Calculated properties

Task: estimate the HSE06 result for CaPbTi₂O₆ (space group #38).
Answer: net magnetization 0.00 μB/atom

Task: estimate the r2SCAN+rVV10 result for wurtzite AlN (space group P63mc).
Answer: formation enthalpy -1.68 eV per atom
Experimentally, it has a formation enthalpy of -76.1 kcal/mol (298 K, dissociation pressure).

Task: estimate the r2SCAN+U result for BaNi₂(AsO₄)₂ (space group #148).
Answer: net magnetization 0.00 μB/atom

Q: What does r2SCAN give for Tm2O2(CN2) (space group P-3m1)?
A: The mean atomic volume is 13.2 Å3/atom.

Task: estimate the r2SCAN result for Zr2TaC2 (space group C2/m).
Answer: formation enthalpy -0.84 eV per atom

Q: What does r2SCAN give for the Mo₂Be(101) surface (space group #140)?
A: The E_surf is 3.04 J/m².

Q: What does r2SCAN give for the (012) surface of CuSnON (space group Pmc21)?
A: The E_surf is 0.82 J/m².

Task: estimate the PBEsol, with independent particles result for Co₂₄Pt₅ (space group #217) (gap: HSE06, wavelength: 193, period: 100, width: 30, height: 150).
Answer: film refractive index at 193 nm 1.19 and extinction coefficient κ of the film at a wavelength of 193 nm 1.68

Q: What does r2SCAN+rVV10 give for ordered Ga₀.₁₂₅Al₀.₈₇₅P (space group #216)?
A: The mass density is 2.57 g/cm^3, the energy above the convex hull of competing phases is 1 meV per atom and the cohesive energy is 4.30 eV per atom.

Task: estimate the r2SCAN result for the Ti₃O₂(011̄2) surface (space group #167).
Answer: electron work function 2.91 eV

Task: estimate the r2SCAN result for Ti₃Nb₃Sn₂ (space group #155) (no spin).
Answer: shear modulus G 21.8 GPa and Young's modulus E 62.2 GPa

Task: estimate the Boltzmann equation in r2SCAN result for Y₂CTe (space group #194).
Answer: relative coherence contribution to the lattice thermal conductivity at 300 K (BTE, r2SCAN) 3.36 % and mean relative spectral width of the phonon modes at 300 K from Boltzmann transport theory at the r²SCAN level 2.38 %

Task: estimate the HSE06 result for Hg₃(AsO₄)₂ (space group #64).
Answer: theoretical direct gap E_g^dir 2.57 eV, mass density 7.32 g/cm^3 and energy above the convex hull of competing phases 62 meV per atom

Task: estimate the PBEsol result for Mn₃CoSi (space group #198).
Answer: mass density 7.71 g/cm^3, energy above the convex hull of competing phases 61 meV per atom and D(E_F) 0.85 per eV per atom

Q: What does r2SCAN give for the (151) surface of Ni4Si (space group Cmmm)?
A: The electron work function is 5.00 eV.

Task: estimate the r2SCAN+rVV10 result for seligmannite (PbCuAsS₃).
Answer: mass density 5.46 g/cm^3, energy above the convex hull of competing phases 11 meV per atom and cohesive energy 3.65 eV per atom
Experimentally, PbCuAsS3 (Pmn21) has a density of 5.54 g/cm³ (seligmannite, calculated from X-ray cell).

Q: What does an optimally tuned hybrid (PBE-based, with a spin-orbit correction) give for chalcopyrite CuGaTe₂ (space group #122)?
A: The min. direct gap minus E_g (optimally tuned hybrid DFT) is 0.00 eV.

Q: What does r2SCAN give for Rh₄ZnSi₂ (space group #123)?
A: The shear modulus G is 99 GPa and the Young's modulus E is 259 GPa.

Task: estimate the r2SCAN+rVV10 result for Bi₄SeS₂ (space group #166).
Answer: formation enthalpy -0.28 eV per atom

Q: What does r2SCAN+rVV10 give for Pd₂₁Ge₈ (space group #88)?
A: The spectral width of the hyperbolic region is 0.00 eV, the chroma is 4, the L* is 80, the a* (redness/greenness) is 1, the b* color value (+ yellow, − blue) is 4 and the lowest principal plasma energy is 2.09 eV.

Q: What does r2SCAN give for Th5AsS4 (space group Immm)?
A: The mean atomic volume is 24.2 Å3/atom.

Task: estimate the r2SCAN with the coupling to phonons result for LiSc₃S₄ (space group #65).
Answer: Sommerfeld coefficient γ (r2SCAN, SOC-corrected where applicable) 9.88 mJ/(mol K²)

Q: What does r2SCAN+rVV10 give for Cd₅OS₄ (space group #82)?
A: The static k value is 9.6.

Task: estimate the HSE06 result for Mg3HgTe4 (space group P-43m).
Answer: theoretical band gap 1.99 eV